Simulation summary

According to ωB97M-V//ωB97X-D3(BJ), OH⁺ formation by elimination of neutral InCl from gas-phase InCl(OH)⁺ (remark: not checked against measurements) has a dissociation energy at 0 K of 6.69 eV. According to ωB97M-V//ωB97X-D3(BJ), the gas-phase dissociation GeMe3(NCO)⁺ → GeMe3 + NCO⁺ (remark: not checked against measurements) has a dissociation energy at 0 K of 6.70 eV.